Within r2SCAN, the (103) surface of ZrCo2B2 (I4/mmm) (no spin) is found to have a surface energy of 2.73 J/m².